DFT results

crystal & case & theory & remark & dissociation energy at 0 K [eV] \\
\hline
unimolecular decomposition GaOBr⁻ → Br + GaO⁻ in vacuum & - & ωB97M-V//ωB97X-D3(BJ) & not checked against measurements & 2.36 \\
the gas-phase dissociation Ti(NEt2)⁺ (rearranged) → Ti⁺ + NEt2 & - & ωB97M-V//ωB97X-D3(BJ) & not checked against measurements; unsure, as CCSD(T) disagrees & 3.80 \\
gas-phase dissociation CF3CF=CH2⁺ → CF3 + CH2=CF⁺ & parent molecule: 2,3,3,3-tetrafluoropropene & ωB97M-V//ωB97X-D3(BJ) & not checked against measurements & 2.66 \\
gas-phase dissociation C2F5CH=CH2⁻ (much stretched) → CH2CHCF2 + CF3⁻ & parent molecule: 3,3,4,4,4-pentafluoro-1-butene & ωB97M-V//ωB97X-D3(BJ) & not checked against measurements; the ion is at best metastable; a dipole-bound anion wouldn't show in this basis & 1.59 \\
gas-phase dissociation TiCp(OH)⁺ → Ti(OH)⁺ + Cp & - & ωB97M-V//ωB97X-D3(BJ) & not checked against measurements; unsure, as CCSD(T) disagrees & 4.80 \\
gas-phase dissociation BMe2(OH)⁺ → BMe2⁺ + OH & - & ωB97M-V//ωB97X-D3(BJ) & not checked against measurements & 2.40 \\
gas-phase dissociation 1-C6H12⁺ → CH2CHCH2CH2CH2⁺ (rearranged) + CH3 & parent molecule: 1-hexene & ωB97M-V//ωB97X-D3(BJ) & not checked against measurements & 1.33 \\
gas-phase dissociation As(vinyl)3⁺ → As(vinyl)2⁺ + C2H3 & - & ωB97M-V//ωB97X-D3(BJ) & not checked against measurements & 2.34 \\
gas-phase dissociation RhCp(PMe3)⁻ → RhCp⁻ + PMe3 & - & ωB97M-V//ωB97X-D3(BJ) & not checked against measurements & 2.02 \\
gas-phase dissociation ScCl3(SMe2)⁺ → ScCl3 + Me2S⁺ & - & ωB97M-V//ωB97X-D3(BJ) & not checked against measurements & 0.35 \\
gas-phase elimination of the O₂CH⁻ anion from In(O₂CH)₂⁻ to leave In(O₂CH) & - & ωB97M-V//ωB97X-D3(BJ) & not checked against measurements & 1.59 \\
unimolecular decomposition GeF₂I₂⁻ → I⁻ + GeF₂I in vacuum & - & ωB97M-V//ωB97X-D3(BJ) & not checked against measurements & 1.90 \\
CHF₂Cl⁻(g, loosely bound complex) → CF₂Cl⁻(g) + H(g) & - & ωB97M-V//ωB97X-D3(BJ) & not checked against measurements & 2.67 \\
gas-phase dissociation Zr(NMe2)3⁺ → Zr(NMe2)2 + NMe2⁺ & - & ωB97M-V//ωB97X-D3(BJ) & not checked against measurements; a ground state's spin is unsure; spin-contaminated; the ion is taken intact, though it has a lower isomer & 7.50 \\
the gas-phase dissociation MgO⁺ → Mg + O⁺ & - & ωB97M-V//ωB97X-D3(BJ) & not checked against measurements & 8.33 \\
gas-phase dissociation TiF4(OMe2)⁻ → TiF3(OMe2) + F⁻ & - & ωB97M-V//ωB97X-D3(BJ) & not checked against measurements & 3.33 \\